formula & symmetry & system & theory & remark & result \\
\hline
In2Al5GaTe3SeS4 & Cm & - & DFT (LDA) & - & hole mass (harmonic mean over directions) 0.303 m_e \\
Zn$_{5}$Au$_{6}$Mg & Immm, orthorhombic & (001) facet, 13.1 Å film & HISS & doubtful: it includes the strain energy of another functional's geometry & surface energy 0.96 J/m² \\
Zn$_{4}$ScCa & F-43m, cubic & Lu on the Sc site (Lu$_{Sc}$), 1 in 4 & DFT (r2SCAN) & - & lattice constant a 7.564 Å; mean distance from the doped site to its 16 nearest neighbours 3.184 Å; change in volume per atom 0.925 % \\
VCr & Imma & (001) surface, 8.3 Å film & DFT (r2SCAN) & - & work function 4.98 eV \\
Cs2KInCl6 & Fm-3m & (110) surface, 11.5 Å film & HSEsol+SOC & - & electron affinity 2.83 eV \\
NiPtFe$_{4}$ & Pmmm, orthorhombic & - & PET-OMat-S (machine-learned potential) & doubtful: it relaxed to a cell whose proportions differ from the given one's by over 8% & bulk modulus 164 GPa \\
Ba2PbB6O12 & R-3 & neutral Pb interstitial, 42-atom cell, from the pure elements & MACE-MPA-0 (machine-learned potential) & - & defect formation energy 2.26 eV \\
ilmenite-type MgGeO3 & R-3 & Nb substituting for Ge, 1 in 8 & DFT (r2SCAN) & - & lattice constant a 4.997 Å; lattice constant c 13.74 Å; mean distance from the doped site to its 6 nearest neighbours 2.041 Å; change in volume per atom 2.177 % \\
Zn2PAt & I-42d & (110) surface, 8.5 Å film & DFT (r2SCAN) & - & surface energy 0.40 J/m² \\
Rh$_{3}$FeSc$_{4}$ & I4/mmm, tetragonal & (100) facet, 8.9 Å film & DFT (PBEsol) & - & net moment 0.12 μB per atom \\
Al$_{4}$InN$_{2}$P$_{3}$ & R3m, rhombohedral & (11-20) facet, 5.5 Å film & HSE12s+SOC & - & ionization potential 5.77 eV \\
InZnScMg & F-43m, cubic & (110) facet, 12.0 Å film & DFT (LDA) & doubtful: it includes the strain energy of another functional's geometry & surface energy 1.21 J/m² \\